Computed values

Within DD-r2SCAN, the F_{O}–Sn_{Si} center in low quartz (silicon dioxide) (net spin 0 μB at charge +1 and 1 μB at charge 0, in a metastable form at charge +1) (remark: it has rearranged away from the named sites; one vibration describes it poorly; such values missed their lab check) is found to have a Huang Rhys factor (charge +1, from the geometry of charge 0) of 99, an effective phonon energy (charge +1, along the +1/0 configuration coordinate) of 19 meV, a Huang Rhys factor (charge 0, from the geometry of charge +1) of 130, an effective phonon energy (charge 0, along the +1/0 configuration coordinate) of 17 meV, an emission width at 0 K (electron capture at charge +1) of 0.57 eV and an emission width at 0 K (hole capture at charge 0) of 0.55 eV.
The C_{O}–Sn_{Hf} center in monoclinic hafnia (P21/c, #14) (on the O site with 3 Hf neighbours at a mean 2.08 Å, net spin 1 μB at charge +1 and 2 μB at charge 0) was studied in HISS (remark: one charge is never the lowest (negative U); the spin is unsure; one vibration describes it poorly; such values missed their lab check), where its Huang Rhys factor (charge +1, from the geometry of charge 0) equals 29, its effective phonon energy (charge +1, along the +1/0 configuration coordinate) equals 87 meV and its effective phonon energy (charge 0, along the +1/0 configuration coordinate) equals 38 meV.
Within DD-r2SCAN, the point defect C_{O} in MgO (magnesia) (net spin 2 μB at charge +2 and 3 μB at charge +1) (remark: one charge is never the lowest (negative U); one vibration describes it poorly; from an extrapolated curve; such values missed their lab check) is found to have a Huang Rhys factor (charge +2, from the geometry of charge +1) of 24.
The Al_{Ga}–V_{O} center in β-gallium(III) oxide (C2/m, #12) (on the O site with 3 Ga neighbours at a mean 1.91 Å and the Ga site with 6 O neighbours at a mean 2.00 Å, net spin 0 μB at charge +2 and 1 μB at charge +1, in a metastable form at charge +2) was studied in HSE06 (remark: one charge is never the lowest (negative U); the pair isn't bound at some charges; one vibration describes it poorly; from an extrapolated curve; such values missed their lab check), where its Huang Rhys factor (charge +1, from the geometry of charge +2) equals 96.
Within HISS, the V_{Si}–H_{i} center in β-silicon nitride (P63/m, #176) (net spin 0 μB at charge -1 and 1 μB at charge -2, in a metastable form at charge -2) (remark: a lower electronic state was found; one charge is never the lowest (negative U); one vibration describes it poorly; such values missed their lab check) is found to have a Huang Rhys factor (charge -1, from the geometry of charge -2) of 30, an effective phonon energy (charge -1, along the -1/-2 configuration coordinate) of 97 meV, a Huang Rhys factor (charge -2, from the geometry of charge -1) of 95 and an effective phonon energy (charge -2, along the -1/-2 configuration coordinate) of 35 meV.
Within HSE06, the O_{C}–H_{i} center in 4H-silicon carbide (P63mc, #186) (on the hexagonal site of C, net spin 0 μB at charge +3 and 1 μB at charge +2) (remark: one charge is never the lowest (negative U); the pair isn't bound at some charges; one vibration describes it poorly; such values missed their lab check) is found to have a Huang Rhys factor (charge +3, from the geometry of charge +2) of 17, an effective phonon energy (charge +3, along the +3/+2 configuration coordinate) of 52 meV, a Huang Rhys factor (charge +2, from the geometry of charge +3) of 13, an effective phonon energy (charge +2, along the +3/+2 configuration coordinate) of 48 meV and an emission width at 0 K (hole capture at charge +2) of 0.34 eV.
Within HISS, Cl on O's site in monoclinic ZrO2 (P21/c) (on the O site with 3 Zr neighbours at a mean 2.09 Å, net spin 0 μB at charge +3 and 1 μB at charge +2, in a metastable form at charge +2) (remark: it has rearranged away from the named sites; the same atoms are lower as another defect; one charge is never the lowest (negative U); one vibration describes it poorly; from an extrapolated curve; such values missed their lab check) is found to have a Huang Rhys factor (charge +3, from the geometry of charge +2) of 65.